Computed values

Calculations on rhombohedral KClF2 (space group R-3m) with HSEsol yield an electron band mass of 1.07 m₀. With HISS, we obtain for the (100) surface of LaYBi (space group P4/nmm) (11.5 Å film) a theoretical E_gap of 0.0 eV. With GGA-PBEsol, we obtain for Fe at the Mn position (FeMn) in kieserite-type H2MnSeO5 (site fraction 1/4) (remark: not the ground state) a total magnetic moment per cell of 19 μB and a max. atomic spin moment m_s of 4.201 μB. Calculations on Sc at the Cu position (ScCu) in stannite CZTSe (site fraction 1/10) with HSE12 (remark: doubtful) yield a theoretical largest spacing between adjacent energy levels near the Fermi level of 0.793 eV. Experiment gives undoped Cu2ZnSnSe4 (kesterite, I-4) a band gap of 1.0 eV (approximate value). With PET-OMat-S (machine-learned potential), we obtain for Ga at the Ge position (GaGe) (site 1 of 3) in monoclinic Ge5Si7 (space group P2) (site fraction 1/10) a substitutional energy of 0.3 eV. Calculations on the monoclinic Y2OS2 (001) surface (space group P2_1/c) (slab thickness = 10.1 Å) with LDA yield a theoretical lowest direct band-gap energy E_dir of 2.509 eV. Calculations on Ga at the Ge position (GaGe) in trigonal Sr3HfGe2O9 (space group P-3m1) (site fraction 1/6) with r²SCAN+D3(BJ)-ATM yield a max. atomic spin moment m_s of 0.060 μB. Calculations on tetragonal V2FeNi3Zn6 (space group I4mm) with GGA-PBEsol (remark: doubtful) yield a formation enthalpy of -0.1 eV per atom. With HSEsol, we obtain for the (100) surface of Sn2GeSiO8 (space group Imm2) (9.7 Å film) a conduction band minimum below the vacuum level of 5.4 eV. Calculations on a neutral Se vacancy (VSe) (next to 3 Li, 2 Mn and 1 Sc) in monoclinic Li2ScMnSe4 (space group P2/m) (32-atom supercell) with HSE12s yield a total magnetic moment per cell of 18 μB and a max. atomic spin moment m_s of 4.629 μB. Calculations on monoclinic Cu3AgZn2Ge2Se8 (space group C2) with r²SCAN yield an average bond length from Ag to its 4 closest atoms of 2.578 Å and an average bond length from Cu to its 4 closest atoms of 2.403 Å. Calculations on a (100)-cut slab of LaNi2SnP (≈11-Å-thick layer with the outermost La substituted by Ce, indices in the ordered crystal's lattice basis) with GGA-PBEsol yield a magnetic moment per atom of 0.0 μB/atom. With PBEsol+DMFT, we obtain for a neutral S interstitial in Nb2CuCS2 (space group P3m1) (24-atom cell) a largest lasting magnetic moment of any d shell in the paramagnetic regime of 0.090 μB and a largest instantaneous d-shell moment m_inst of 1.675 μB. With r²SCAN, we obtain for the (10-11) surface of YNi6Ge6 (space group P6/mmm) (11.5 Å film) a mean NN distance of 2.438 Å, a slab thickness d between the centres of the outermost atoms of 10.47 Å and a shortest interatomic distance of 2.311 Å. Calculations on the tetragonal Ca5ZnIn4 (110) surface (space group P4/mmm) (slab thickness = 10.7 Å) with r²SCAN (remark: doubtful: the cells may differ in a second way, such as a distortion that only some of them made, so their differences needn't come from the stated change) yield a mean NN distance of 3.219 Å and a slab thickness d between the centres of the outermost atoms of 8.804 Å. With r²SCAN, we obtain for B at the C position (BC) (6-fold site) in rhombohedral Al8C3N4 (space group R-3m) (doped with 16.7% boron) a DOS within ~0.4 eV of E_F of 0.103 states/eV per atom. With HISS, we obtain for the orthorhombic BiAsS3 (010) surface (space group Pnma) (slab thickness = 7.5 Å) a theoretical lowest direct band-gap energy E_dir of 2.158 eV. Calculations on W at the Sc position (WSc) in tetragonal ScPd5Al4 (space group P4/mmm) (site fraction 1/4) with GGA-PBEsol yield a DOS within ~0.4 eV of E_F of 0.481 states/eV per atom. With HISS, we obtain for As at the Te position (AsTe) in orthorhombic Cd8S5SeTe2 (space group Pmm2) (site fraction 1/4) a theoretical E_LUMO − E_HOMO of 0.000 eV. Calculations on trigonal HgGaTeI (space group P3m1) with r²SCAN+D3(BJ) yield a formation enthalpy of -0.4 eV per atom. Calculations on cubic YAuCuIn (space group F-43m) with GGA-PBEsol (remark: without LO-TO splitting) yield an ω_max(Γ) of 170 cm⁻¹. With DD-RSH-CAM, we obtain for a neutral Zn vacancy (VZn) (site 5 of 6) in trigonal CdZn3S3Se (space group P3m1) (48-atom supercell) (remark: doubtful: the moment doesn't fit the electron count, so bands are partly filled on this k-mesh) a theoretical largest spacing between adjacent energy levels near the Fermi level of 1.915 eV, a theoretical E_LUMO − E_HOMO of 0.000 eV, a total magnetic moment per cell of 1 μB and a max. atomic spin moment m_s of 0.494 μB. Calculations on the tetragonal TaCo3 (100) surface (space group I4/mmm) (slab thickness = 7.2 Å) with GGA-PBEsol yield a magnetic moment per atom of 0.5 μB/atom. With r²SCAN, we obtain for orthorhombic NiCu3Al4 (space group Cmmm) a density of 5.913 g/cc, a mean NN distance of 2.513 Å and an average bond length from Cu to its 8 closest atoms of 2.551 Å. With r²SCAN, we obtain for orthorhombic Ta2WMn (space group Pmma) a volume per atom of 16 Å3/atom. With HSE, we obtain for Pb at the In position (PbIn) (site 1 of 2) in tetragonal In4Al3N7 (space group I-4m2) (doped with 25% lead) (remark: doubtful) a total magnetic moment per cell of 0.125 μB and a max. atomic spin moment m_s of 0.049 μB. With rVV10, we obtain for a neutral W vacancy (Vac_W) (site 3 of 3) in trigonal W3VS7Te (space group P3m1) (36-atom supercell) a DOS within ~0.4 eV of E_F of 0.251 states/eV per atom, a spin polarisation of the electronic states near the Fermi level of -17.97 %, a total magnetic moment per cell of 2.513 μB and a max. atomic spin moment m_s of 0.664 μB. Calculations on the tetragonal Al2SbBi (110) surface (space group I-42d) (slab thickness = 17.7 Å) with HSE yield a mean NN distance of 2.684 Å, a slab thickness d between the centres of the outermost atoms of 16.12 Å and a shortest interatomic distance of 2.649 Å. With r²SCAN+SOC, we obtain for Pt at the Au position (PtAu) in monoclinic Sr8RhAu2 (space group C2/m) (site fraction 1/6) a DOS within ~0.4 eV of E_F of 0.635 states/eV per atom. Calculations on a (100) film of RuCuAl4 (about 12 Å thick) with r²SCAN (remark: doubtful) yield a DOS within ~0.2 eV of E_F of 0.371 states/eV per atom. Calculations on the (110) surface of Ti8C3N2 (space group C2/m) (15.4 Å film) with GGA-PBEsol yield a DOS within ~0.2 eV of E_F of 0.724 states/eV per atom. Calculations on the orthorhombic MgScGa (001) surface (space group Pnma) (slab thickness = 16.6 Å) with r²SCAN yield a mean NN distance of 2.760 Å, a slab thickness d between the centres of the outermost atoms of 15.73 Å and a shortest interatomic distance of 2.674 Å.